{"formula": "Hf2ZrW2N5", "sg": "Imm2", "xc": "LDA", "ΔEf [eV atom⁻¹]": -1.67}
{"formula": "Li₉BiSb₂", "sg": "Immm", "xc": "WC", "remark": "doubtful: it includes the strain energy of another functional's geometry", "ΔEf [eV atom⁻¹]": -0.63}
{"formula": "Sr4Al3InSn4", "sg": "P3m1", "xc": "PBEsol", "ΔEf [eV atom⁻¹]": -0.49}
{"formula": "beta-GaS", "sg": "P6₃/mmc", "case": "atomically thin sheet, 1L nanosheet", "xc": "PBEsol+D3", "remark": "doubtful: it includes the strain energy of another functional's geometry", "ΔEf [eV atom⁻¹]": -0.70}
{"formula": "Mg3H2Cl4", "sg": "I4/mmm", "xc": "PBEsol", "ΔEf [eV atom⁻¹]": -1.20}
{"formula": "Ag₃InBi₂O₆", "sg": "C2/m", "xc": "SevenNet-0 (machine-learned potential)", "ΔEf [eV atom⁻¹]": -0.90}
{"formula": "TiGe₂O₆", "sg": "C2/c", "xc": "LDA", "remark": "doubtful: it includes the strain energy of another functional's geometry", "ΔEf [eV atom⁻¹]": -2.39}
{"formula": "ordered In₀.₅Ga₀.₂₅Al₀.₂₅Sb₀.₇₅As₀.₂₅", "sg": "Amm2", "xc": "PBE+D3", "remark": "doubtful: it includes the strain energy of another functional's geometry", "ΔEf [eV atom⁻¹]": -0.17}
{"formula": "alpha-quartz GeO₂", "sg": "P3₂21", "observed": "formation enthalpy = -551 kJ/mol (hexagonal, 298 K)", "xc": "RPBE", "remark": "doubtful: it includes the strain energy of another functional's geometry", "ΔEf [eV atom⁻¹]": -1.31}
{"formula": "AlB₃N₂P₂", "sg": "P2₁/m", "xc": "r²SCAN+D3(BJ)", "remark": "doubtful", "ΔEf [eV atom⁻¹]": -0.41}
{"formula": "RbAsO₂", "sg": "Pbcm", "xc": "PBEsol", "ΔEf [eV atom⁻¹]": -1.52}
{"formula": "1T-TiSe₂", "xc": "LDA", "remark": "doubtful: it includes the strain energy of another functional's geometry", "ΔEf [eV atom⁻¹]": -1.15}
{"formula": "ordered MoS₀.₅Se₀.₇₅Te₀.₇₅", "sg": "Pm", "xc": "r2SCAN", "remark": "doubtful: it includes the strain energy of another functional's geometry", "ΔEf [eV atom⁻¹]": -0.52}
{"formula": "SnSi₂CGe₂", "sg": "Imm2", "xc": "PET-MAD-S 1.6 (machine-learned potential)", "ΔEf [eV atom⁻¹]": 0.34}
{"formula": "Cs₂Ni₂PdSe₄", "sg": "C2/m", "xc": "SevenNet-0 (machine-learned potential)", "ΔEf [eV atom⁻¹]": -0.69}
{"formula": "In3GaPSb3", "sg": "Cm", "xc": "MACE-MPA-0 (machine-learned potential)", "ΔEf [eV atom⁻¹]": -0.12}